DFT results

When Hf2OsPdSb2 [P-4m2, no. 115] (temperature: 300) is calculated with PET-OMAD, anharmonic (SCPH), on a structure that the potential relaxed and DFT didn't, the minimum static SCPH frequency in the supercell at 300 K with a machine-learning interatomic potential is 45 1/cm, the SCPH static frequency of the lowest cell-doubling phonon at 300 K with an MLIP is 50 1/cm, the static frequency of the lowest Γ-point optical phonon, if polar, at 300 K from SCPH with a machine-learned potential is 102 1/cm, the anharmonicity measure σ^A at 300 K (SCPH, MLIP) is 0.16, the vibrational free energy F_vib at T = 300 K (SCPH, ML potential) is -35.2 meV per atom and the minimum T with no imaginary phonon modes (SCPH + MLIP) is 0.0 K. We ran PBEsol, Reuss's bound at 300 K on ZnBeSi2O6 [C222] and found that its PBEsol Reuss bulk modulus KR at 300 K is 131 GPa. Experimentally, YAs (Fm-3m) has a formation enthalpy of -77.4 kcal/mol (NaCl structure). We ran r2SCAN+rVV10 on B1 YAs and found that its enthalpy of formation is -1.83 eV/atom. We ran Boltzmann equation in PET-MAD, on a structure that the potential relaxed and DFT didn't on CaGa2S4 [Cccm] (temperature: 300) and found that its wave-like tunneling fraction of κL at 300 K from the Boltzmann transport equation with a machine learning potential is 8 %, its Γ_4ph/Γ_total of heat-carrying modes (300 K, BTE, ML potential) is 9 % and its phonon mean-free-path at a normalised accumulated thermal conductivity of 0.5 at 300 K (Peierls–Boltzmann equation, ML interatomic potential) is 15.2 nm. When BiHgF3 [R3m, no. 160] is calculated with PBE with spin-orbit coupling, the overall share of the conduction edge's spins on one axis in PBE is 50 % and the valence-band valley splitting (PBE) is 0.000 meV. We ran DFT-r2SCAN on Pt2HfGa [I4/mmm, no. 139] and found that its average volume per atom is 16.6 Å³/atom. We ran DFT-r2SCAN on CeThO4 [P4/mmm, no. 123] and found that its theoretical band gap is 1.94 eV. We ran DFT-r2SCAN on LaNi2H6 [P6/mmm, no. 191] and found that its theoretical band gap is 0.00 eV. When NaSc(SO4)2 (β) is measured, the refractive index is 1.565 (single crystal, at 589 nm, least principal value). We ran r2SCAN, of the electrons alone, at long wavelengths on NaSc(SO4)2 [P3] and found that its birefringence is 0.064 and its optical refractive index is 1.550. We ran r2SCAN+rVV10 on ZrIrSb [F-43m] and found that its total magnetic moment per atom is 0.00 Bohr magnetons per atom. When RbZnSb [P63/mmc, no. 194] is calculated with r2SCAN+rVV10, the enthalpy of formation is -0.49 eV/atom. We ran DFT-HSE06 on CsLiBe2Cl6 [P1, no. 1] and found that its theoretical band gap is 7.59 eV. When Ge2Se3Cl2 [Cm] is calculated with DFT-r2SCAN, the total magnetic moment per atom is 0.00 Bohr magnetons per atom. When Rb4BaSb2 [R-3m] is calculated with r2SCAN+rVV10, the theoretical band gap is 0.96 eV. When Ac2MgO4 [I4/mmm] is calculated with DFT-HSE06, the theoretical band gap is 3.86 eV. When Y2O3 (Ia-3) is measured, the band gap is 5.5 eV. We ran PBE0 on A-type Y2O3 [P-3m1, no. 164] and found that its DFT-PBE0 energy gap Eg is 6.49 eV. We ran DFT-HSE06 on ReTe2 [F-43m, no. 216] and found that its theoretical band gap is 0.62 eV. We ran PBEsol, quasi-harmonic to first order on TbPd2PtSi [P4mm, no. 99] and found that its average linear thermal expansion coefficient from 300 to 1000 K calculated with PBEsol is 11.2 ×10⁻⁶ K⁻¹, its αL (directional mean, 300 K, PBEsol) is 10.7 ×10⁻⁶ K⁻¹, its mode-averaged Grüneisen parameter at 300 K calculated with the PBEsol functional is 2.11 and its (∂P/∂T)_V at 300 K from PBEsol is 4.77 MPa/K. When Sb2As2S5I2 [C2] is calculated with r2SCAN+rVV10, the total magnetic moment per atom is 0.00 Bohr magnetons per atom. When NaBaIrH6 [F-43m, no. 216] is calculated with PBEsol, for one domain at 0 K, the absolute value of the piezoelectric charge constant d33 along the c axis is 0.0 pC/N. We ran DFT-PBEsol on Rh2SiP [P21/m, no. 11] and found that its theoretical band gap is 0.00 eV. We ran r2SCAN, for the best-conducting or the mean polarisation on Mg2PdGa3 [Cmcm] and found that its Epl of the lowest plasmon mode (best-conducting or average polarization) is 14.42 eV. We ran DFT-r2SCAN on CsNb(PO4)2 [P21/m, no. 11] and found that its theoretical band gap is 2.89 eV. We ran DFT-PBEsol on Na3Al(PO4)2 [R3, no. 146] and found that its theoretical direct gap Eg^dir is 4.97 eV.